Calculated properties

PBEsol predicts that orthorhombic Al4 Ni1 Y1 [Cmcm] (r2SCAN structure, axes a < c < b) has a product of bulk resistivity and electron mean free path for current along a, with constant mean free path of 12.3 ×10⁻¹⁶ Ω m², a ρλ along the b axis at constant λ of 32.4 ×10⁻¹⁶ Ω m², a c-axis ρ₀λ figure of merit in the constant-mean-free-path approximation of 15.0 ×10⁻¹⁶ Ω m² and a ρ×λ figure of merit (constant mean free path, from the isotropic average of the conductivity tensor) of 16.8 ×10⁻¹⁶ Ω m².

HSE06 predicts that tetragonal In4 Rb1 [I4/mmm] (r2SCAN structure) has a product of bulk resistivity and electron mean free path for current along a, with constant mean free path of 17.4 ×10⁻¹⁶ Ω m², a c-axis ρ₀λ figure of merit in the constant-mean-free-path approximation of 58.7 ×10⁻¹⁶ Ω m² and a ρ×λ figure of merit (constant mean free path, from the isotropic average of the conductivity tensor) of 22.7 ×10⁻¹⁶ Ω m².

PBEsol gives orthorhombic Pd1 Si1 Zr1 [Pnma] (r2SCAN structure, axes b < a < c) a product of bulk resistivity and electron mean free path for current along a, with constant mean free path of 149 ×10⁻¹⁶ Ω m², a ρλ along the b axis at constant λ of 107 ×10⁻¹⁶ Ω m², a c-axis ρ₀λ figure of merit in the constant-mean-free-path approximation of 162 ×10⁻¹⁶ Ω m² and a ρ×λ figure of merit (constant mean free path, from the isotropic average of the conductivity tensor) of 135 ×10⁻¹⁶ Ω m².

HSE06 gives hexagonal Ag5 Ba1 [P6/mmm] (r2SCAN structure) a product of bulk resistivity and electron mean free path for current along a, with constant mean free path of 21.4 ×10⁻¹⁶ Ω m², a c-axis ρ₀λ figure of merit in the constant-mean-free-path approximation of 8.89 ×10⁻¹⁶ Ω m² and a ρ×λ figure of merit (constant mean free path, from the isotropic average of the conductivity tensor) of 14.6 ×10⁻¹⁶ Ω m².

r²SCAN + SOC predicts that cubic La4 Rh3 [I-43d] (r2SCAN structure) has a ρ₀λ product (constant mean free path approximation) of 26.0 ×10⁻¹⁶ Ω m².

HSE06 predicts that π-phase Mg<sub>3</sub>FeAl<sub>9</sub>Si<sub>5</sub> (r2SCAN structure) has a product of bulk resistivity and electron mean free path for current along a, with constant mean free path of 30.8 ×10⁻¹⁶ Ω m², a c-axis ρ₀λ figure of merit in the constant-mean-free-path approximation of 32.8 ×10⁻¹⁶ Ω m² and a ρ×λ figure of merit (constant mean free path, from the isotropic average of the conductivity tensor) of 31.5 ×10⁻¹⁶ Ω m².

HSE06 predicts that cubic Au1 In1 Li2 [F-43m] (r2SCAN structure) has a ρ₀λ product (constant mean free path approximation) of 9.75 ×10⁻¹⁶ Ω m².

LAK predicts that Y2Rh3Ge [R-3m] (remark: not checked against measurements) has a product of bulk resistivity and electron mean free path for current along a, with constant mean free path of 19.9 ×10⁻¹⁶ Ω m², a c-axis ρ₀λ figure of merit in the constant-mean-free-path approximation of 8.28 ×10⁻¹⁶ Ω m² and a direction-averaged ρ₀λ product (constant mean free path approximation) of 13.6 ×10⁻¹⁶ Ω m².

r2SCAN gives hexagonal Au1 Lu1 Si1 [P-6m2] (r2SCAN structure) a product of bulk resistivity and electron mean free path for current along a, with constant mean free path of 65.4 ×10⁻¹⁶ Ω m², a c-axis ρ₀λ figure of merit in the constant-mean-free-path approximation of 74.2 ×10⁻¹⁶ Ω m² and a ρ×λ figure of merit (constant mean free path, from the isotropic average of the conductivity tensor) of 68.1 ×10⁻¹⁶ Ω m².

r2SCAN gives MnP-type WP [Pnma] (r2SCAN structure, axes b < a < c) a product of bulk resistivity and electron mean free path for current along a, with constant mean free path of 13.1 ×10⁻¹⁶ Ω m², a ρλ along the b axis at constant λ of 16.1 ×10⁻¹⁶ Ω m², a c-axis ρ₀λ figure of merit in the constant-mean-free-path approximation of 27.6 ×10⁻¹⁶ Ω m² and a ρ×λ figure of merit (constant mean free path, from the isotropic average of the conductivity tensor) of 17.2 ×10⁻¹⁶ Ω m².

r2SCAN gives cubic Ca3 Ir4 Si4 [I-43m] (r2SCAN structure) a ρ₀λ product (constant mean free path approximation) of 33.3 ×10⁻¹⁶ Ω m².

r²SCAN + SOC gives hexagonal Ag1 Lu1 Pb1 [P-62m] (r2SCAN structure) a product of bulk resistivity and electron mean free path for current along a, with constant mean free path of 136 ×10⁻¹⁶ Ω m², a c-axis ρ₀λ figure of merit in the constant-mean-free-path approximation of 63.4 ×10⁻¹⁶ Ω m² and a ρ×λ figure of merit (constant mean free path, from the isotropic average of the conductivity tensor) of 98.3 ×10⁻¹⁶ Ω m².